DFT results

Q: What does BLYP give for GeSi7C7Sn (Pmm2, #25)?
A: The density of states within about 0.4 eV of the Fermi level is 0.084 states/eV per atom.

Q: What does r²SCAN give for a neutral Sr interstitial (Sr_{i}) in Sr2Pd4SnSb3 (P-4m2, #115) (30-atom supercell)?
A: The largest shift of a host atom is 2.622 Å.

Q: What does r²SCAN give for a Bi dopant on a Te site (Bi_{Te}) in SrAgTeF (P4/nmm, #129) (sublattice concentration 1/8)?
A: The lattice constant a is 4.322 Å, the lattice constant c is 9.797 Å, the mean distance from the doped site to its 4 nearest neighbours is 2.873 Å and the change in volume per atom is 0.594 %.

Q: What does HSEsol give for the (110) surface of Y3Ru2Zn (P4/mmm) (9.6 Å film) (remark: doubtful)?
A: The density of states within about 0.2 eV of the Fermi level is 0.582 states/eV per atom.

Q: What does LDA give for the (100) face of Zn6S5Se (C2, #5) (d_slab = 17.2 Å)?
A: The ionization energy is 5.95 eV.

Experiment gives SrSeO3 (phase not stated) a formation enthalpy of -250.4 kcal/mol, or -2.172 eV/atom (298 K).
Task: estimate the LDA result for strontium selenite (P2_1/m, #11) (remark: doubtful: it includes the strain energy of another functional's geometry).
Answer: energy of formation -2.22 eV/atom

Task: estimate the vdW-DF2 result for TiHfZrTaSe8 (P2/m, #10).
Answer: volume 26.7 Å³/atom

Task: estimate the HSE03 result for the (101) surface of rutile VO2 (P42/mnm) (9.5 Å film).
Answer: net moment 0.33 μB/atom

Q: What does rev-vdW-DF2 give for ordered Si0.5Ge0.5BiTe3 (P31m, #157)?
A: The calculated band gap is 0.44 eV.

Q: What does HSEsol give for the (001) face of potassium uranate (I4/mmm, #139) (d_slab = 19.8 Å)?
A: The electron affinity is 0.92 eV.

Q: What does HSE give for the (110) face of Y4N2STe2 (C2/m, #12) (d_slab = 11.1 Å)?
A: The calculated band gap is 2.34 eV.

Q: What does LDA give for Al4TiGeO10 (Amm2, #38)?
A: The calculated widest gap near the Fermi level is 3.251 eV and the calculated gap between filled and empty levels is 3.251 eV.

Q: What does N12-SX give for the (11-20) face of BaSrPdGa (R3m, #160) (d_slab = 8.9 Å) (remark: doubtful: it includes the strain energy of another functional's geometry)?
A: The surface energy is 0.60 J/m2.

Task: estimate the PBEsol+SOC result for MnCo4Al5 (P4/mmm, #123).
Answer: density of states within about 0.2 eV of the Fermi level 0.482 states/eV per atom, largest spin moment on one atom 1.933 μB and largest orbital moment on one atom, in size 0.035 μB

Task: estimate the vdW-DF3-opt2 result for an Ag dopant on an Au site (Ag_{Au}) in Co2AuSi4 (R-3m, #166) (sublattice concentration 1/4).
Answer: density of states within about 0.4 eV of the Fermi level 0.381 states/eV per atom

Q: What does HSE give for a S dopant on a Se site (S_{Se}) in Cs2Li2ZrSe4 (C222, #21) (sublattice concentration 1/16)?
A: The calculated widest gap near the Fermi level is 3.449 eV and the calculated gap between filled and empty levels is 3.449 eV.

Q: What does HSE give for the (010) face of Pd5NiGeSi2 (Amm2, #38) (d_slab = 16.9 Å)?
A: The density of states within about 0.2 eV of the Fermi level is 0.159 states/eV per atom.

Q: What does r²SCAN give for the (110) surface of Y2CoZn (P4/mmm) (9.6 Å film) (remark: doubtful: it includes the strain energy of another functional's geometry)?
A: The surface energy is 1.30 J/m2.

Q: What does PET-OMAD-S (machine-learned potential) give for Au4Cu5Zn (C2/m, #12)?
A: The shear modulus (Hill average) is 37.90 GPa, the Young's modulus (Hill average) is 104.8 GPa, the Poisson's ratio (Hill average) is 0.383, the longitudinal speed of sound in a polycrystal is 3.779 km/s, the transverse speed of sound in a polycrystal is 1.645 km/s and the elastic Debye temperature is 230.1 K.

Task: estimate the MS2 result for a Sc dopant on an Y site (Sc_{Y}) in Mg2YAu (F-43m, #216) (sublattice concentration 1/8).
Answer: density of states within about 0.4 eV of the Fermi level 0.505 states/eV per atom

Task: estimate the GGA-PBEsol result for Y6AlTe2 (P-62m, #189).
Answer: density of states within about 0.4 eV of the Fermi level 1.313 states/eV per atom

Task: estimate the HSE result for the (100) face of Pd3Se (Cmcm, #63) (d_slab = 7.7 Å) (remark: doubtful: it includes the strain energy of another functional's geometry).
Answer: surface energy 1.20 J/m2

Q: What does GGA-PBEsol give for a vanadium dopant on a Mo site in TaWMo2Co12 (P-6m2, #187) (sublattice concentration 1/6)?
A: The density of states within about 0.4 eV of the Fermi level is 0.912 states/eV per atom, the spin polarisation near the Fermi level is -1.50 %, the net spin moment of the cell is 4.36 μB and the largest spin moment on one atom is 0.199 μB.

Q: What does GGA-PBEsol give for the (100) face of CaPt2Ga2 (P4/nmm, #129) (d_slab = 4.1 Å)?
A: The work function is 3.79 eV.

Task: estimate the r²SCAN result for Hf4FePt (P4/mcc, #124).
Answer: density of states within about 0.4 eV of the Fermi level 0.935 states/eV per atom

Task: estimate the rev-vdW-DF2 result for a sheet of PtSe2 (R-3m) (1 layer).
Answer: electron affinity 4.57 eV

Q: What does PET-MAD-S 1.6 (machine-learned potential) give for a neutral Cu vacancy (V_{Cu}) (14-fold site) in YCu6Ge2 (P4/mmm, #123) (relative to the pure elements, supercell of 36 atoms)?
A: The defect formation energy is 0.92 eV.

Task: estimate the r²SCAN result for BaSrCa6Se8 (Imm2).
Answer: volume 28.3 Å³/atom

Q: What does TM give for the (001) face of MgYRh (Pnma, #62) (d_slab = 12.7 Å)?
A: The density of states within about 0.2 eV of the Fermi level is 0.542 states/eV per atom.

Task: estimate the r²SCAN result for TaNb2Al (P4/mmm, #123).
Answer: lattice constant a 3.396 Å, lattice constant c 6.043 Å, density 9.383 g/cm³, mean distance to the nearest neighbour 2.827 Å and shortest distance between two atoms 2.817 Å

Q: What does GGA-PBEsol give for K2AuCoO4 (Amm2, #38)?
A: The energy of formation is -1.05 eV/atom.

Task: estimate the HSE result for Au3Cu8 (C2/m, #12).
Answer: density of states within about 0.4 eV of the Fermi level 0.231 states/eV per atom